Calculated properties

a (101)-oriented tetragonal Au1 Ca4 Pt1 surface [No. 123] (d_slab = 12.1 Å) was studied in HSE06, where its density of states within about 0.2 eV of the Fermi level equals 0.300 states/eV per atom.
Within r²SCAN, the (110) surface of RhNi4 [I4/mmm] (5.4 Å film) is found to have a surface energy of 2.47 J/m².
Within r²SCAN, a (100)-oriented tetragonal Ag1 Ba1 Bi1 surface [No. 129] (d_slab = 12.4 Å) is found to have a surface energy of 0.56 J/m².
a (100)-oriented tetragonal Ga1 Pt4 Zn3 surface [No. 139] (d_slab = 8.0 Å) was studied in HSE06 (remark: doubtful: it includes the strain energy of another functional's geometry), where its surface energy equals 1.62 J/m².
monoclinic Ge1 Pb1 Se2 [No. 8] was studied in rVV10, where its bulk modulus equals 29 GPa.
Within r²SCAN, neutral antisite Ti on the Sn sublattice in tetragonal Pt6 Sn1 Ti1 [No. 123] (32-atom supercell) is found to have a mean outward shift of the defect site's first shell of neighbours of -0.062 Å and a largest shift of a host atom of 0.064 Å.
A thin film exposing the (110) face of Au1 Ca3 Pd2 (roughly 7 angstroms thick) was studied in PBEsol, where its density of states within about 0.2 eV of the Fermi level equals 0.315 states/eV per atom.
Within r²SCAN, the (101) surface of Hf4NbZn5 [P4/mmm] (13.0 Å film) is found to have a work function of 4.03 eV.
Neutral antisite Cu on the Hf sublattice in trigonal Cu2 Hf3 Pt1 Zn3 [No. 157] (27-atom supercell) was studied in r²SCAN, where its mean outward shift of the defect site's first shell of neighbours equals -0.042 Å and its largest shift of a host atom equals 0.162 Å.
a (010)-oriented orthorhombic S3 Sn1 Zr1 surface [No. 62] (d_slab = 5.5 Å) was studied in r2SCAN+D3(BJ), where its ionization potential equals 5.99 eV.
Within PBEsol, GdYSc2O6 [Pmn21] is found to have a shear modulus (Hill average) of 85.50 GPa, a Young's modulus (Hill average) of 220.7 GPa, a highest zone-centre vibration of the computed cell of 656.1 cm⁻¹, a largest spin moment on one atom of 6.847 μB, an energy of mixing from GdScO3 and YScO3 in the Pnma structure of 0.275 meV/atom and a Poisson's ratio (Hill average) of 0.291.
Within r2SCAN+D3(BJ), a 2D form of trigonal Hf1 S6 Sn2 [No. 162] (1 ML) is found to have an electron affinity of 5.76 eV.